First-principles data

An In atom (with a share of the trapped electrons; neighbours O at 2.09, 2.11 and 2.18 Å; nearest metal In at 3.06 Å; 2.81 Å from the defect) at interstitial H (charge -1; as a hydroxyl; nearest metals Zn at 2.5 Å, Zn at 2.6 Å, In at 2.6 Å, In at 2.6 Å and In at 2.8 Å) in In-Zn-O in the amorphous phase (In:Zn at. ratio 2:1) was studied in LAK on r²SCAN geometries (remark: such values missed their lab check, which had only other elements; a learned potential made the glass; it may ionize in a larger cell; metals trap two of the electrons, and in HSE06 such forms are almost never as stable as charge +1; includes a lasting rearrangement of the glass), where its C_Q(¹¹⁵In) equals 176 MHz and its electric-field-gradient (EFG) asymmetry η equals 0.67.